Relaxed structures from a DFT study of W on Si's site at the Si core of the basal 30° Shockley partial in SiC (P63mc)

They can include metastable forms and reference structures, such as a clean host or a free molecule. Learned potentials proposed many of the starting structures, and made any amorphous part.

The defect in the dipole's cell (C448Si447W), relaxed in r2SCAN with forces of up to 0.24 eV/Å left:
896
Lattice="19.1785 -20.1684 -0.681 18.2296 20.1684 0.7312 0 0 12.3107" pbc="T T T"
C 20.703 -0.312 0.02
Si 11.867 0.265 0.048
Si 17.143 0.311 0.036
Si 20.815 -2.2 0.14
C 15.393 -0.33 0.091
C 17.274 -17.956 0.187
Si 20.837 -17.332 0.192
C 20.889 -15.442 0.246
C 20.895 -5.354 0.246
Si 19.104 -4.728 0.232
C 19.049 -2.834 0.163
C 24.424 -2.809 0.194
Si 15.489 -2.219 0.196
Si 26.202 -2.143 0.226
C 15.555 -15.432 0.282
Si 19.115 -14.808 0.257
C 19.142 -12.913 0.289
C 24.502 -12.927 0.313
Si 15.587 -12.285 0.323
Si 20.926 -12.289 0.29
C 15.593 -10.402 0.324
C 20.932 -10.398 0.303
Si 17.37 -9.771 0.302
Si 22.714 -9.763 0.324
C 17.362 -7.878 0.286
C 22.705 -7.862 0.319
Si 15.582 -7.26 0.3
Si 20.918 -7.244 0.286
C 15.561 -5.375 0.273
Si 13.781 -4.755 0.313
Si 24.468 -4.701 0.283
C 13.74 -2.863 0.277
Si 10.249 -2.318 0.337
C 13.808 -12.899 0.362
C 10.257 -10.39 0.427
C 26.287 -10.405 0.385
Si 12.036 -9.773 0.375
C 12.033 -7.892 0.356
Si 10.252 -7.285 0.417
Si 26.283 -7.215 0.395
C 10.248 -5.413 0.422
C 26.277 -5.305 0.364
Si 28.07 -9.771 0.451
C 28.066 -7.859 0.477
Si 8.478 -4.785 0.495
Si 29.894 -4.71 0.546
C 8.485 -2.907 0.535
C 31.673 -5.355 0.594
C 29.935 -2.817 0.605
Si 4.998 -2.222 0.649
Si 8.666 0.247 0.591
C 3.22 -2.845 0.663
Si 31.74 -2.185 0.683
C 5.074 -0.328 0.747
C 31.847 -0.285 0.823
Si 3.326 0.312 0.774
Si 35.422 0.322 0.832
C 3.426 2.202 0.871
Si 7.051 2.787 0.937
Si 30.105 0.41 0.954
C 8.847 2.114 0.989
C 30.252 2.296 1.03
Si 33.745 2.847 0.957
C 7.09 4.684 0.995
Si 5.304 5.338 0.963
Si 7.112 7.859 1.04
Si 10.698 5.296 1.122
Si 32.021 5.38 1.067
C 10.69 7.21 1.124
Si 28.497 2.923 1.158
C 28.488 4.806 1.162
Si 26.712 5.416 1.245
C 26.709 7.295 1.233
Si 12.472 7.851 1.206
Si 28.488 7.905 1.172
C 12.465 9.752 1.216
Si 24.926 10.399 1.228
C 24.928 12.28 1.223
Si 12.472 12.919 1.246
C 24.992 2.25 1.325
C 12.497 4.683 1.26
C 23.179 4.754 1.327
Si 16.076 5.349 1.33
Si 21.401 5.373 1.347
C 16.052 7.245 1.285
C 21.382 7.265 1.312
Si 17.827 7.876 1.306
Si 23.152 7.898 1.287
C 17.818 9.765 1.293
C 23.149 9.777 1.267
Si 14.249 10.388 1.261
Si 19.596 10.399 1.293
C 14.253 12.289 1.28
C 19.603 12.292 1.299
Si 17.827 12.915 1.307
Si 23.158 12.908 1.269
C 17.852 14.804 1.337
C 23.173 14.791 1.3
Si 16.08 15.438 1.335
Si 21.41 15.431 1.335
C 14.339 2.189 1.425
C 19.703 2.215 1.435
Si 12.523 2.785 1.356
Si 17.916 2.837 1.432
Si 23.216 2.864 1.382
C 17.864 4.726 1.362
C 16.132 17.334 1.395
Si 17.922 17.964 1.413
Si 19.803 0.32 1.544
Si 25.061 0.332 1.482
C 18.003 19.859 1.491
C 18.055 -0.322 1.581
C 23.32 -0.297 1.555
Si 14.45 0.298 1.603
C 19.934 -17.959 1.716
Si 18.171 -17.327 1.734
C 16.391 -2.846 1.735
C 21.723 -2.824 1.702
Si 18.148 -2.21 1.69
Si 23.494 -2.182 1.7
C 12.661 -0.352 1.696
C 18.218 -15.438 1.79
Si 16.45 -14.803 1.82
Si 21.794 -14.815 1.795
C 21.819 -12.916 1.827
Si 18.253 -12.288 1.833
Si 23.607 -12.294 1.85
C 18.261 -10.4 1.839
Si 20.039 -9.767 1.839
C 14.694 -7.88 1.847
C 20.03 -7.872 1.826
Si 18.247 -7.252 1.818
C 18.224 -5.364 1.783
C 23.578 -5.339 1.824
Si 16.44 -4.739 1.795
Si 21.779 -4.719 1.78
C 27.199 -2.728 1.835
Si 12.827 -2.234 1.809
C 16.473 -12.91 1.852
Si 12.925 -12.274 1.912
C 12.927 -10.397 1.905
C 23.61 -10.397 1.869
Si 14.703 -9.77 1.866
Si 25.393 -9.762 1.915
C 25.386 -7.851 1.922
Si 12.913 -7.265 1.883
Si 23.596 -7.233 1.864
C 12.893 -5.379 1.868
Si 11.113 -4.758 1.944
Si 27.186 -4.66 1.911
Si 9.364 -9.774 1.974
C 9.361 -7.899 1.962
Si 7.589 -7.276 2.022
Si 28.964 -7.229 2.034
C 7.597 -5.401 2.045
C 11.066 -2.832 1.951
C 28.972 -5.325 2.053
Si 5.838 -4.75 2.104
Si 7.664 -2.26 2.116
Si 29.043 -2.166 2.145
Si 32.58 -4.721 2.155
C 5.875 -2.857 2.162
C 32.628 -2.822 2.218
Si 2.348 -2.209 2.213
C 7.826 -0.368 2.195
Si 34.429 -2.2 2.259
C 2.42 -0.314 2.29
Si 0.668 0.319 2.311
Si 6.026 0.287 2.276
Si 27.595 0.517 2.322
C 34.514 -0.305 2.355
Si 32.753 0.334 2.391
C 6.126 2.174 2.443
Si 4.345 2.82 2.427
C 29.251 -0.304 2.471
C 32.856 2.222 2.496
C 4.395 4.713 2.486
Si 9.781 2.726 2.62
Si 31.116 2.885 2.572
C 9.791 4.645 2.625
C 31.133 4.767 2.618
Si 8.001 5.308 2.559
C 8.008 7.22 2.584
C 27.61 2.346 2.713
Si 29.37 5.414 2.691
C 29.377 7.293 2.701
Si 9.792 7.848 2.653
C 9.787 9.753 2.679
Si 11.569 10.39 2.745
Si 25.848 2.913 2.834
C 25.826 4.787 2.801
Si 13.395 5.328 2.8
Si 24.053 5.396 2.849
C 13.375 7.23 2.761
C 24.043 7.281 2.822
Si 15.154 7.865 2.811
Si 20.492 7.884 2.848
Si 25.818 7.902 2.778
C 15.144 9.758 2.806
C 20.485 9.77 2.83
C 25.815 9.776 2.759
Si 16.925 10.394 2.829
Si 22.261 10.403 2.81
C 11.569 12.298 2.771
C 16.931 12.291 2.841
C 22.267 12.291 2.811
Si 15.152 12.915 2.829
Si 20.495 12.915 2.838
C 11.606 2.135 2.898
C 22.35 2.23 2.942
C 15.19 4.713 2.87
C 20.525 4.736 2.898
Si 18.744 5.361 2.893
C 18.72 7.255 2.852
C 15.177 14.808 2.859
C 20.516 14.801 2.868
Si 18.749 15.435 2.885
C 18.795 17.329 2.941
C 26.036 -0.257 3.041
C 17.036 2.206 2.98
Si 15.238 2.823 2.953
Si 20.572 2.848 2.96
C 15.401 -0.334 3.135
C 20.688 -0.312 3.107
Si 17.147 0.31 3.094
Si 22.432 0.334 3.067
C 19.046 -2.835 3.244
Si 20.81 -2.2 3.221
C 17.276 -17.955 3.264
Si 20.839 -17.332 3.267
C 20.89 -15.442 3.323
Si 19.117 -14.808 3.333
C 15.562 -5.375 3.348
C 20.893 -5.354 3.326
Si 19.102 -4.729 3.312
C 13.741 -2.867 3.334
C 24.439 -2.793 3.271
Si 15.49 -2.222 3.261
Si 26.225 -2.121 3.3
Si 11.791 0.254 3.297
C 15.557 -15.43 3.359
C 13.81 -12.896 3.441
C 19.143 -12.912 3.366
C 24.5 -12.924 3.391
Si 15.588 -12.284 3.399
Si 20.927 -12.289 3.367
C 15.594 -10.4 3.399
C 20.932 -10.398 3.38
Si 17.37 -9.77 3.379
Si 22.714 -9.764 3.402
C 12.033 -7.892 3.433
C 17.362 -7.878 3.362
C 22.704 -7.864 3.398
Si 15.583 -7.26 3.377
Si 20.917 -7.245 3.364
C 26.279 -5.304 3.441
Si 13.782 -4.758 3.385
Si 24.474 -4.693 3.361
C 10.256 -10.389 3.504
C 26.287 -10.405 3.463
Si 12.036 -9.773 3.451
Si 28.07 -9.771 3.528
Si 10.252 -7.286 3.485
Si 26.283 -7.214 3.471
C 10.247 -5.416 3.492
C 28.065 -7.859 3.554
Si 8.475 -4.791 3.584
Si 29.892 -4.704 3.625
C 8.473 -2.917 3.646
Si 10.228 -2.317 3.598
C 31.672 -5.352 3.671
C 3.22 -2.845 3.734
C 29.935 -2.809 3.69
Si 5 -2.222 3.718
Si 31.745 -2.188 3.767
C 5.083 -0.327 3.79
Si 3.33 0.312 3.831
Si 8.593 0.262 3.841
C 31.853 -0.292 3.922
Si 35.423 0.323 3.906
C 3.43 2.202 3.945
Si 30.095 0.358 4.005
Si 7.036 2.802 4.022
Si 33.748 2.849 4.035
Si 5.3 5.343 4.041
C 8.812 2.138 4.085
C 30.209 2.247 4.103
C 7.082 4.694 4.074
Si 32.024 5.385 4.146
Si 7.111 7.859 4.118
C 10.217 -0.507 4.16
Si 28.473 2.92 4.229
C 28.485 4.797 4.241
Si 10.699 5.296 4.197
C 10.69 7.21 4.2
Si 28.487 7.906 4.248
C 12.502 4.687 4.331
Si 26.712 5.413 4.32
C 26.71 7.293 4.31
Si 12.473 7.851 4.283
C 12.465 9.752 4.293
C 23.149 9.776 4.344
Si 14.248 10.389 4.339
Si 24.926 10.4 4.304
C 24.929 12.281 4.299
Si 12.472 12.921 4.324
Si 23.158 12.909 4.345
C 24.992 2.259 4.401
Si 12.536 2.795 4.427
C 17.862 4.725 4.44
C 23.18 4.754 4.404
Si 16.075 5.348 4.408
Si 21.403 5.373 4.424
C 16.051 7.244 4.362
C 21.383 7.265 4.389
Si 17.827 7.875 4.383
Si 23.153 7.896 4.363
C 17.817 9.765 4.37
Si 19.596 10.399 4.37
C 14.253 12.29 4.358
C 19.603 12.292 4.377
Si 17.827 12.915 4.385
C 17.852 14.804 4.415
C 23.174 14.792 4.372
Si 16.081 15.438 4.412
Si 21.41 15.431 4.41
Si 25.102 0.365 4.525
C 14.356 2.191 4.497
C 19.7 2.215 4.515
Si 17.912 2.835 4.511
Si 23.22 2.865 4.456
C 16.132 17.334 4.47
Si 17.922 17.964 4.49
C 23.352 -0.29 4.607
Si 19.79 0.319 4.625
C 18.003 19.859 4.568
C 18.035 -0.32 4.663
Si 14.535 0.297 4.666
C 19.938 -17.96 4.793
Si 18.174 -17.328 4.811
C 16.38 -2.843 4.814
C 21.729 -2.821 4.778
Si 18.14 -2.209 4.769
Si 23.5 -2.175 4.772
C 12.846 -0.367 4.753
C 18.22 -15.438 4.867
Si 16.452 -14.802 4.897
Si 21.791 -14.811 4.873
C 16.474 -12.909 4.93
C 21.818 -12.914 4.905
Si 18.254 -12.288 4.91
Si 23.606 -12.294 4.928
C 18.26 -10.4 4.917
C 23.61 -10.397 4.948
Si 14.708 -9.775 4.944
Si 20.039 -9.767 4.916
C 14.705 -7.892 4.925
C 20.029 -7.872 4.904
Si 18.246 -7.252 4.896
Si 23.596 -7.232 4.94
C 12.927 -5.418 4.945
C 18.22 -5.364 4.861
C 23.58 -5.337 4.899
Si 16.435 -4.737 4.873
Si 21.781 -4.717 4.857
C 27.195 -2.734 4.908
Si 12.872 -2.261 4.883
Si 12.926 -12.27 4.989
C 12.929 -10.393 4.983
Si 25.393 -9.761 4.992
C 9.364 -7.89 5.04
C 25.387 -7.85 5
Si 12.93 -7.285 4.961
Si 11.153 -4.837 5.018
Si 27.186 -4.66 4.987
C 11.166 -3.008 5.021
Si 9.365 -9.77 5.051
Si 7.587 -7.278 5.101
Si 28.964 -7.229 5.111
C 7.589 -5.405 5.125
C 28.972 -5.326 5.128
Si 5.828 -4.756 5.182
Si 32.583 -4.725 5.231
C 5.843 -2.87 5.241
Si 7.601 -2.251 5.198
Si 29.021 -2.149 5.218
C 32.638 -2.829 5.294
Si 2.355 -2.209 5.29
Si 34.435 -2.201 5.335
C 7.614 -0.358 5.295
C 2.44 -0.314 5.365
C 34.529 -0.305 5.43
Si 0.678 0.318 5.386
Si 5.929 0.303 5.367
C 29.159 -0.26 5.515
Si 32.776 0.333 5.457
C 6.102 2.188 5.524
Si 4.335 2.831 5.508
C 32.854 2.223 5.566
Si 31.103 2.869 5.633
C 4.389 4.72 5.564
Si 8.003 5.309 5.636
Si 9.799 2.739 5.687
C 9.797 4.652 5.702
C 31.131 4.757 5.687
C 8.008 7.221 5.662
Si 9.793 7.847 5.73
C 27.59 2.369 5.78
Si 29.374 5.422 5.756
C 13.374 7.228 5.839
C 29.379 7.298 5.774
C 9.787 9.752 5.757
C 25.816 9.779 5.836
Si 11.569 10.39 5.822
C 11.569 12.298 5.848
C 10.243 -0.516 5.9
Si 25.835 2.927 5.906
C 25.822 4.797 5.881
Si 13.392 5.325 5.881
Si 24.051 5.4 5.926
C 18.721 7.255 5.929
C 24.042 7.284 5.9
Si 15.153 7.864 5.889
Si 20.493 7.884 5.925
Si 25.818 7.904 5.854
C 15.143 9.757 5.884
C 20.486 9.77 5.908
Si 16.925 10.393 5.906
Si 22.262 10.402 5.887
C 16.932 12.29 5.919
C 22.268 12.292 5.888
Si 15.153 12.914 5.906
Si 20.496 12.915 5.916
C 15.179 14.806 5.936
C 20.518 14.802 5.946
C 11.637 2.154 5.957
C 22.356 2.229 6.017
Si 15.234 2.822 6.034
Si 20.575 2.847 6.037
C 15.188 4.712 5.95
C 20.527 4.736 5.975
Si 18.745 5.36 5.97
Si 18.75 15.436 5.962
C 18.799 17.331 6.018
C 25.945 -0.286 6.072
Si 22.451 0.335 6.13
C 17.032 2.206 6.062
C 15.392 -0.33 6.247
C 20.702 -0.311 6.177
Si 11.867 0.265 6.204
Si 17.141 0.311 6.193
Si 27.587 0.552 6.15
C 17.277 -17.955 6.339
Si 20.838 -17.332 6.347
C 19.049 -2.834 6.319
C 24.429 -2.801 6.35
Si 20.814 -2.199 6.296
C 15.558 -15.43 6.434
C 20.889 -15.442 6.402
Si 19.116 -14.808 6.412
C 19.143 -12.912 6.444
Si 20.927 -12.289 6.446
C 17.362 -7.878 6.441
Si 20.918 -7.244 6.442
C 15.561 -5.375 6.429
C 20.895 -5.354 6.402
Si 19.103 -4.728 6.388
Si 24.471 -4.697 6.439
C 13.74 -2.863 6.433
Si 15.489 -2.219 6.352
Si 26.206 -2.139 6.365
C 13.809 -12.899 6.516
C 24.502 -12.928 6.469
Si 15.588 -12.285 6.477
C 15.594 -10.401 6.479
C 20.932 -10.398 6.458
C 26.287 -10.406 6.54
Si 12.037 -9.771 6.53
Si 17.37 -9.77 6.457
Si 22.714 -9.763 6.48
C 12.033 -7.89 6.512
C 22.705 -7.862 6.475
Si 15.582 -7.259 6.455
Si 26.284 -7.214 6.549
C 26.279 -5.302 6.519
Si 13.781 -4.755 6.468
Si 10.249 -2.318 6.493
C 10.257 -10.388 6.58
Si 28.07 -9.771 6.606
C 28.065 -7.86 6.631
Si 10.252 -7.285 6.572
C 10.248 -5.413 6.577
C 31.673 -5.353 6.747
Si 8.478 -4.785 6.651
Si 29.895 -4.703 6.694
C 8.485 -2.907 6.69
Si 8.666 0.247 6.747
C 3.219 -2.845 6.818
C 29.942 -2.804 6.75
Si 4.998 -2.222 6.804
Si 31.757 -2.193 6.836
C 5.074 -0.328 6.902
Si 3.326 0.312 6.929
C 31.888 -0.296 6.978
Si 30.151 0.347 7.049
Si 35.431 0.322 6.98
C 3.427 2.202 7.026
C 8.847 2.114 7.144
Si 7.05 2.787 7.092
Si 33.748 2.85 7.106
Si 5.304 5.337 7.118
C 30.21 2.247 7.173
C 7.09 4.684 7.151
Si 32.024 5.381 7.218
Si 7.112 7.859 7.196
Si 28.486 2.974 7.286
C 28.495 4.831 7.313
Si 10.698 5.296 7.278
C 10.69 7.21 7.279
Si 28.489 7.909 7.323
C 12.497 4.683 7.415
Si 26.712 5.421 7.396
C 16.052 7.245 7.44
C 26.71 7.299 7.388
Si 12.472 7.851 7.361
Si 23.154 7.897 7.441
C 12.465 9.752 7.371
C 17.818 9.765 7.448
C 23.149 9.776 7.422
Si 14.249 10.388 7.416
Si 19.596 10.399 7.448
Si 24.926 10.399 7.383
C 14.253 12.289 7.435
C 24.928 12.28 7.378
Si 12.472 12.92 7.401
Si 23.158 12.908 7.424
C 24.997 2.251 7.48
Si 12.523 2.785 7.511
Si 23.221 2.864 7.535
C 17.864 4.726 7.517
C 23.182 4.753 7.482
Si 16.076 5.349 7.485
Si 21.403 5.372 7.502
C 21.384 7.264 7.467
Si 17.827 7.876 7.461
C 19.603 12.292 7.454
Si 17.828 12.914 7.462
C 17.853 14.804 7.492
C 23.173 14.791 7.455
Si 16.082 15.437 7.489
Si 21.409 15.431 7.49
C 16.135 17.333 7.547
Si 25.072 0.352 7.614
C 14.339 2.189 7.581
C 19.702 2.215 7.59
Si 17.915 2.837 7.587
Si 17.925 17.964 7.566
C 18.009 19.859 7.642
C 18.055 -0.322 7.736
C 23.34 -0.297 7.698
Si 19.802 0.32 7.699
Si 18.147 -2.21 7.846
Si 14.45 0.298 7.759
C 19.934 -17.959 7.871
Si 18.172 -17.328 7.888
C 18.218 -15.438 7.945
C 18.224 -5.364 7.939
Si 21.78 -4.718 7.935
C 16.391 -2.846 7.891
C 21.728 -2.822 7.857
Si 23.5 -2.182 7.855
C 12.661 -0.352 7.852
Si 16.45 -14.802 7.975
Si 21.794 -14.815 7.95
C 16.473 -12.91 8.007
C 21.819 -12.916 7.982
Si 18.254 -12.288 7.988
Si 23.607 -12.294 8.005
C 18.261 -10.4 7.995
C 23.61 -10.397 8.025
Si 14.704 -9.768 8.021
Si 20.039 -9.767 7.994
C 14.695 -7.878 8.003
C 20.03 -7.872 7.982
Si 12.913 -7.265 8.039
Si 18.247 -7.252 7.973
Si 23.596 -7.231 8.019
C 12.893 -5.379 8.023
C 23.58 -5.335 7.98
Si 16.44 -4.739 7.95
C 27.209 -2.722 7.982
Si 12.827 -2.234 7.964
Si 12.928 -12.267 8.065
C 12.929 -10.392 8.06
Si 9.364 -9.774 8.13
Si 25.393 -9.762 8.07
C 9.362 -7.898 8.117
C 25.387 -7.85 8.077
Si 11.113 -4.758 8.099
Si 27.191 -4.658 8.063
C 11.066 -2.832 8.107
Si 7.589 -7.276 8.177
Si 28.964 -7.23 8.186
C 7.597 -5.401 8.2
C 28.974 -5.326 8.201
Si 5.838 -4.75 8.259
Si 32.584 -4.726 8.309
C 5.875 -2.857 8.317
Si 7.664 -2.26 8.272
Si 29.057 -2.166 8.289
C 32.639 -2.829 8.371
Si 2.348 -2.209 8.368
Si 34.438 -2.202 8.413
C 7.826 -0.368 8.35
C 2.421 -0.314 8.446
Si 6.025 0.287 8.431
C 34.54 -0.306 8.505
Si 0.669 0.319 8.467
Si 32.791 0.332 8.531
Si 27.647 0.549 8.518
C 29.293 -0.296 8.59
C 6.126 2.174 8.599
C 32.858 2.223 8.639
Si 4.345 2.819 8.583
C 4.395 4.713 8.641
Si 31.11 2.87 8.707
Si 8.001 5.308 8.714
C 8.008 7.22 8.74
C 27.627 2.376 8.848
Si 9.781 2.726 8.775
C 9.791 4.645 8.781
C 31.133 4.758 8.762
Si 29.381 5.436 8.834
Si 9.792 7.848 8.808
C 9.787 9.753 8.834
C 13.375 7.23 8.916
C 29.382 7.307 8.852
Si 25.818 7.905 8.933
C 25.815 9.778 8.914
Si 11.569 10.39 8.9
C 11.57 12.297 8.925
Si 25.852 2.919 8.985
C 15.19 4.713 9.025
C 25.829 4.792 8.956
Si 13.395 5.328 8.956
Si 18.744 5.361 9.048
Si 24.053 5.397 9.004
C 18.72 7.255 9.007
C 24.043 7.282 8.978
Si 15.154 7.865 8.966
Si 20.492 7.884 9.003
C 15.144 9.758 8.961
C 20.485 9.77 8.985
Si 16.925 10.393 8.984
Si 22.261 10.403 8.965
C 16.932 12.29 8.996
C 22.267 12.291 8.966
Si 15.153 12.913 8.984
Si 20.495 12.915 8.994
C 15.18 14.806 9.013
C 20.516 14.801 9.024
Si 18.749 15.435 9.04
C 11.606 2.135 9.053
C 17.035 2.206 9.135
C 22.351 2.229 9.092
Si 15.238 2.823 9.108
Si 20.572 2.847 9.113
C 20.525 4.736 9.052
C 18.795 17.33 9.097
C 26.062 -0.245 9.167
Si 17.147 0.31 9.249
Si 22.442 0.335 9.216
C 15.401 -0.334 9.29
C 20.696 -0.312 9.257
C 17.276 -17.956 9.418
Si 20.838 -17.333 9.423
C 19.048 -2.834 9.399
C 24.449 -2.787 9.426
Si 15.49 -2.222 9.416
Si 20.812 -2.199 9.376
C 15.557 -15.431 9.512
C 20.889 -15.442 9.479
Si 19.116 -14.808 9.489
C 19.142 -12.913 9.522
C 24.5 -12.924 9.546
Si 20.926 -12.29 9.523
C 20.932 -10.398 9.536
Si 17.37 -9.77 9.534
C 17.362 -7.878 9.517
Si 15.583 -7.26 9.532
Si 20.917 -7.244 9.52
C 15.562 -5.375 9.503
C 20.894 -5.354 9.48
Si 13.782 -4.757 9.541
Si 19.103 -4.728 9.467
Si 24.478 -4.69 9.516
C 13.741 -2.867 9.49
Si 26.239 -2.118 9.451
Si 11.791 0.254 9.452
C 13.809 -12.897 9.593
Si 15.588 -12.285 9.554
C 15.594 -10.401 9.554
C 26.288 -10.405 9.618
Si 12.037 -9.772 9.606
Si 22.714 -9.764 9.557
C 12.033 -7.891 9.589
C 22.704 -7.864 9.552
Si 10.252 -7.286 9.641
Si 26.284 -7.214 9.625
C 10.247 -5.416 9.647
C 26.281 -5.303 9.593
C 10.257 -10.388 9.66
Si 28.07 -9.771 9.683
C 28.066 -7.859 9.708
Si 8.475 -4.791 9.74
C 31.677 -5.358 9.825
Si 29.897 -4.719 9.77
C 8.473 -2.917 9.801
C 29.948 -2.83 9.824
Si 10.228 -2.317 9.753
C 3.22 -2.844 9.89
Si 4.999 -2.222 9.873
Si 31.761 -2.194 9.915
C 5.083 -0.327 9.946
Si 3.33 0.312 9.987
Si 8.593 0.262 9.996
C 31.913 -0.297 10.053
Si 30.18 0.345 10.096
Si 35.427 0.321 10.065
C 3.429 2.201 10.101
C 8.812 2.138 10.241
Si 7.036 2.802 10.177
Si 33.749 2.848 10.185
C 7.082 4.694 10.23
Si 5.3 5.343 10.197
C 10.217 -0.507 10.316
C 30.225 2.243 10.255
Si 28.509 2.973 10.329
Si 32.024 5.383 10.296
Si 7.111 7.859 10.273
C 28.5 4.832 10.381
Si 10.7 5.296 10.352
C 10.69 7.21 10.355
Si 12.473 7.851 10.439
Si 28.489 7.908 10.405
C 12.465 9.751 10.449
C 24.989 2.263 10.549
C 12.502 4.687 10.486
Si 26.713 5.421 10.472
C 16.051 7.244 10.518
C 21.382 7.266 10.544
C 26.71 7.298 10.465
Si 17.827 7.875 10.539
Si 23.152 7.899 10.518
C 17.817 9.765 10.525
C 23.149 9.778 10.498
Si 14.249 10.387 10.494
Si 19.596 10.399 10.526
Si 24.926 10.4 10.46
C 14.255 12.288 10.513
C 19.603 12.292 10.532
C 24.929 12.282 10.455
Si 12.474 12.917 10.479
Si 17.827 12.914 10.54
Si 23.158 12.909 10.5
C 23.174 14.792 10.528
Si 12.536 2.795 10.582
Si 23.214 2.866 10.607
C 17.863 4.725 10.595
C 23.178 4.755 10.558
Si 16.075 5.347 10.563
Si 21.401 5.374 10.578
C 17.852 14.804 10.57
Si 16.081 15.438 10.568
Si 21.41 15.431 10.566
C 16.133 17.334 10.628
Si 17.923 17.963 10.647
Si 25.118 0.364 10.682
C 14.356 2.191 10.653
C 19.701 2.215 10.669
Si 17.913 2.835 10.665
C 18.006 19.859 10.726
C 18.038 -0.32 10.816
C 23.358 -0.287 10.758
Si 14.535 0.297 10.821
Si 19.794 0.319 10.778
C 19.936 -17.96 10.949
C 21.732 -2.82 10.931
Si 18.141 -2.209 10.924
Si 23.506 -2.174 10.928
C 12.846 -0.367 10.908
Si 18.171 -17.329 10.968
C 18.218 -15.439 11.023
Si 21.791 -14.811 11.029
C 18.221 -5.364 11.016
Si 16.435 -4.737 11.028
Si 21.783 -4.716 11.011
C 16.381 -2.842 10.969
Si 12.872 -2.261 11.038
Si 16.449 -14.803 11.053
C 16.472 -12.91 11.085
C 21.818 -12.914 11.06
Si 12.925 -12.272 11.145
Si 18.253 -12.288 11.066
Si 23.606 -12.294 11.084
C 12.929 -10.395 11.138
C 18.26 -10.401 11.072
C 23.61 -10.397 11.103
Si 14.708 -9.775 11.099
Si 20.039 -9.768 11.072
Si 25.394 -9.762 11.147
C 14.705 -7.892 11.08
C 20.029 -7.872 11.059
Si 12.93 -7.285 11.117
Si 18.246 -7.252 11.051
Si 23.597 -7.232 11.094
C 12.927 -5.418 11.101
C 23.581 -5.338 11.052
Si 27.184 -4.666 11.143
C 27.197 -2.738 11.07
Si 9.366 -9.77 11.208
C 9.364 -7.89 11.196
C 25.388 -7.85 11.154
Si 11.153 -4.838 11.174
C 11.166 -3.009 11.176
Si 7.588 -7.278 11.256
Si 28.964 -7.23 11.266
C 7.589 -5.405 11.28
C 28.973 -5.327 11.282
Si 5.828 -4.756 11.338
Si 29.043 -2.212 11.349
Si 32.581 -4.725 11.389
C 5.843 -2.87 11.397
Si 7.601 -2.252 11.354
Si 2.355 -2.209 11.446
C 32.634 -2.827 11.454
Si 34.433 -2.201 11.494
C 7.614 -0.358 11.45
C 2.439 -0.314 11.523
Si 0.677 0.318 11.545
Si 5.929 0.303 11.522
C 29.307 -0.37 11.559
C 34.528 -0.306 11.592
Si 32.775 0.334 11.619
C 6.101 2.188 11.679
C 32.861 2.223 11.719
Si 4.334 2.831 11.663
C 4.389 4.72 11.719
Si 9.799 2.739 11.843
Si 31.119 2.881 11.792
C 31.133 4.763 11.838
Si 8.003 5.309 11.791
C 8.008 7.221 11.818
C 27.582 2.503 11.876
C 9.797 4.652 11.858
Si 29.374 5.42 11.92
C 29.378 7.297 11.934
Si 9.793 7.847 11.886
C 9.787 9.753 11.912
C 25.812 4.813 12.034
Si 13.393 5.325 12.037
C 13.374 7.228 11.995
Si 15.153 7.864 12.045
Si 25.817 7.904 12.011
C 15.143 9.757 12.04
C 25.816 9.779 11.992
Si 11.569 10.39 11.978
Si 22.262 10.403 12.043
C 11.57 12.297 12.003
C 22.268 12.292 12.044
C 10.243 -0.516 12.055
C 11.637 2.154 12.112
Si 25.796 2.952 12.059
C 15.188 4.712 12.106
C 20.526 4.736 12.13
Si 18.744 5.36 12.125
Si 24.042 5.409 12.081
C 18.72 7.255 12.084
C 24.039 7.29 12.056
Si 20.493 7.885 12.081
C 20.486 9.771 12.063
Si 16.925 10.393 12.062
C 16.932 12.29 12.074
Si 15.153 12.914 12.062
Si 20.495 12.915 12.071
C 15.178 14.807 12.092
C 20.518 14.802 12.101
Si 18.75 15.436 12.118
W 27.736 0.593 12.187
C 17.033 2.206 12.217
C 22.355 2.23 12.171
Si 15.234 2.822 12.189
Si 20.575 2.847 12.192
C 18.798 17.331 12.175
C 25.896 -0.303 12.274
Si 22.453 0.335 12.287
